Computed values

Task: estimate the r2SCAN+U result for NaCeMnWO6 [R3m].
Answer: hole mass (in the ab plane) 0.95 m_e and hole mass (along c) 0.96 m_e

Task: estimate the r2SCAN+rVV10 result for TlSrAcBr6 [P-31c].
Answer: nearest neighbours (Ac–Br) 3.04 Å, nearest neighbours (Sr–Br) 3.04 Å and nearest neighbours (Tl–Br) 3.30 Å